Simulation summary

Calculations on a single interstitial Ag atom in a-La₂Si₂O₇ (EF = (E_VBM + E_CBM)/2) with r2SCAN+rVV10 on r2SCAN geometries (remark: not checked against measurements; a learned potential made the glass) yield a most stable charge state of 1 e.
With HSE06 on r2SCAN geometries, we obtain for interstitial As at the perfect 60° dislocation in Si (silicon) (space group Fd3̄m) (Burgers vector 1/2⟨110⟩, line along ⟨110⟩, glide plane (111), core structure: glide set, with a 5/7 ring and its core atoms paired along the line, one defect per 15.4 Å of line) (remark: not checked against measurements) a ground-state charge of the core-segregated defect with EF at the middle of the band gap of 0.00 e, a lowest-formation-energy charge state in the bulk crystal, EF at midgap of 0.00 e, a Fermi level above the bulk VBM at which the defect at the core changes between charge states +1 and 0 of 0.54 eV, a Fermi level above the bulk VBM at which the defect in the bulk changes between charge states +3 and 0 of 0.36 eV and a Fermi level above the bulk VBM at which the defect in the bulk changes between charge states 0 and -1 of 0.81 eV.
With HSE06 on r2SCAN geometries, we obtain for Ta_i in a-SiN:H ([H] = 20 at.%) (EF = (E_VBM + E_CBM)/2) (remark: not checked against measurements; the glass is a bond-switching model) a most stable charge state of 1 e.
With HSE06 on r2SCAN geometries, we obtain for Cd on Ga's site at the As core of the 30° Shockley partial in GaAs (space group F-43m) (Burgers vector 1/6⟨112⟩, line along ⟨110⟩, glide plane (111), core structure: glide set, with its core atoms paired along the line, one defect per 16.0 Å of line) (remark: not checked against measurements) a ground-state charge of the core-segregated defect with EF at the middle of the band gap of -1 e and a lowest-formation-energy charge state in the bulk crystal, EF at midgap of -1 e.
With HSE06 on r2SCAN geometries, we obtain for Cu on In's site at the In core of the Lomer edge dislocation in InP (indium phosphide) (space group F4̄3m) (Burgers vector 1/2⟨110⟩, line along ⟨110⟩, glide plane (001), core structure: 5/7 ring, one defect per 16.7 Å of line) (remark: not checked against measurements; the crystal between the cell's cores is strongly sheared) a ground-state charge of the core-segregated defect with EF at the middle of the band gap of 1 e, a lowest-formation-energy charge state in the bulk crystal, EF at midgap of -2 e, a Fermi level above the bulk VBM at which the defect in the bulk changes between charge states 0 and -1 of 0.21 eV and a Fermi level above the bulk VBM at which the defect in the bulk changes between charge states -1 and -2 of 0.65 eV.
Calculations on As on Si's site at the Si core of the Frank partial of vacancy type in SiC (space group P63mc) (4H polytype, Burgers vector 1/4[0001], line along ⟨11-20⟩, fault plane (0001), lowest core structure found, one defect per 12.3 Å of line) with HSE06 on r2SCAN geometries (remark: not checked against measurements) yield a ground-state charge of the core-segregated defect with EF at the middle of the band gap of 1 e, a lowest-formation-energy charge state in the bulk crystal, EF at midgap of 1 e, a Fermi level above the bulk VBM at which the defect at the core changes between charge states +1 and 0 of 1.62 eV and a Fermi level above the bulk VBM at which the defect at the core changes between charge states 0 and -1 of 1.97 eV.
Calculations on Cr on Al's site at the threading edge (a-type) dislocation in AlN (aluminum nitride) (space group P6₃mc) (Burgers vector 1/3⟨11-20⟩, line along [0001], glide plane (1-100), core structure: 4 ring, one defect per 10.0 Å of line) with HSE06 on r2SCAN geometries (remark: not checked against measurements) yield a ground-state charge of the core-segregated defect with EF at the middle of the band gap of 0.00 e, a lowest-formation-energy charge state in the bulk crystal, EF at midgap of 0.00 e, a Fermi level above the bulk VBM at which the defect at the core changes between charge states +1 and 0 of 1.16 eV, a Fermi level above the bulk VBM at which the defect at the core changes between charge states 0 and -1 of 3.01 eV, a Fermi level above the bulk VBM at which the defect in the bulk changes between charge states +2 and +1 of 0.12 eV and a Fermi level above the bulk VBM at which the defect in the bulk changes between charge states +1 and 0 of 2.47 eV.